Calculated properties

Task: estimate the r²SCAN result for LaIrAl2 (space group Cmcm).
Answer: density of states N(E) averaged over approximately EF ± 0.2 eV 0.665 states/eV per atom

Q: What does r²SCAN give for the (10-11) surface of RhCo4 (space group R-3m) (d_slab = 8.8 Å)?
A: The specific surface energy is 2.43 J/m^2.

Task: estimate the HSE result for the (10-10) surface of Os2B3 (space group P63/mmc) (5.1 Å film).
Answer: E_vac − EF 5.17 eV

Q: What does r²SCAN give for the (110) surface of praseodymium chromate(V) (space group I41/amd) (d_slab = 5.1 Å)?
A: The net magnetization is 0.50 Bohr magnetons per atom.

Task: estimate the EAM (force field) result for the (11-20) surface of CoPdNi5 (space group R3m) (d_slab = 3.8 Å).
Answer: specific surface energy 1.98 J/m^2

Task: estimate the r²SCAN result for neutral V_Na in CsNaPb2Br6 (space group R3) (relative to the pure elements, supercell of 40 atoms).
Answer: formation enthalpy 3.92 eV

Task: estimate the GGA-PBEsol result for the (001) surface of SrMgAu (space group Pnma) (d_slab = 13.4 Å) (remark: doubtful).
Answer: density of states N(E) averaged over approximately EF ± 0.2 eV 0.635 states/eV per atom

Q: What does GGA-PBEsol give for Y2ZrP3 (space group I4/mmm) (remark: without LO-TO splitting)?
A: The highest Γ-point phonon frequency is 335 cm⁻¹.